Ge dangling bond (backed by two Si and one Ge) with N in place of the Ge near the interface of SiO2 on relaxed Si0.5Ge0.5(001), 0.9 Å deep in Si0.5Ge0.5, measured from interface 1 / HSE06 (remark: one site in one model) / total spin magnetization in charge state -1: 1 Bohr magnetons / length of the shortest bond formed by the N atom, with Si, charge state -1: 1.670 Å / IAO atomic charge of N for the defect in charge state -1: -1.08 e / largest atomic Hirshfeld spin population, on Ge, charge state -1: 0.35 Bohr magnetons
gaseous CrCp(CO)2(NO), name: dicarbonyl(cyclopentadienyl)(nitrosyl)chromium / B2GP-PLYP-D3(BJ)//ωB97X-D3(BJ) (remark: not checked against measurements) / anion vertical electron detachment energy (VEDE): 1.96 eV